Q: What does r²SCAN+rVV10 give for LaCuTeS (#166)?
A: The mean Bader basin volume (La) is 21.5 Å³, the mean Bader basin volume (Cu) is 16.6 Å³, the mean Bader basin volume (Te) is 35.6 Å³ and the mean Bader basin volume (S) is 28.6 Å³.

Task: estimate the r2SCAN result for ZrMn$_{4}$Ge$_{6}$ (#42).
Answer: mean Bader basin volume (Zr) 15.9 Å³, mean Bader basin volume (Mn) 11.9 Å³ and mean Bader basin volume (Ge) 18.7 Å³